Calculated properties

Calculations on trigonal Cs$_{3}$Sb$_{2}$Br$_{9}$ (P$\bar{3}$m1, #164) (gap: G0W0, wavelength: 589, thickness: 500) with r2SCAN+rVV10 yield a computed Kane energy parameter of the lowest vertical band-to-band transition of 2.20 eV.

With r2SCAN+rVV10, we obtain for hexagonal V$_{2}$MgSe$_{3}$ (P6$_{3}$/mcm, #193) (gap: HSE06, wavelength: 589, thickness: 500) a computed Kane energy parameter of the lowest vertical band-to-band transition of 0.03 eV.

Calculations on B-type Y$_{2}$O$_{3}$ (gap: HSE06, wavelength: 420, thickness: 500) with r²SCAN yield a computed Kane energy parameter of the lowest vertical band-to-band transition of 0.03 eV.

With r2SCAN+rVV10, we obtain for gamma-InSe (R3m) (gap: G0W0, wavelength: 589, thickness: 500) a computed Kane energy parameter of the lowest vertical band-to-band transition of 3.09 eV.

With r²SCAN, we obtain for orthorhombic MgBO$_{2}$F (Pbca, #61) (gap: G0W0, wavelength: 150, thickness: 500) a computed Kane energy parameter of the lowest vertical band-to-band transition of 0.00 eV.

With r²SCAN, we obtain for ilmenite AgSbO$_{3}$ (R$\bar{3}$, #148) (gap: G0W0, wavelength: 589, thickness: 500) a computed Kane energy parameter of the lowest vertical band-to-band transition of 0.20 eV.

With r²SCAN, we obtain for tetragonal ordered Cs$_{2}$SbI$_{0.5}$Br$_{0.5}$Cl$_{5}$ (P4/mmm, #123) (gap: HSE06, wavelength: 1064, thickness: 500) a computed Kane energy parameter of the lowest vertical band-to-band transition of 0.00 eV.